[PBEsol ΔSCF on r2SCAN geometries] α-alumina (R3̄c), Cd(Al) center, charge -1, atom: Al with 6 O at 1.90 to 1.93 Å, 2.9 Å from the defect (remark: such values missed their lab check, which had only other elements): binding-energy shift of the Al 2p photoemission peak from its position in the defect-free material = -0.61 eV